DFT results

At the GGA-PBEsol level, MgLaAg2 [R-3m] shows a bulk resistivity at room temperature of 26.3 μΩ·cm.
At the rVV10 level, ZrPt2S5Se [P3m1] shows a lowest Γ-point phonon frequency excluding acoustic modes (imaginary reported as negative) of 28.15 1/cm.